HSE06 hybrid DFT run on tetragonal Al2Ag2La(100) surface (P4/nmm), 8.8 Å thick film finished: WF = 3.81 eV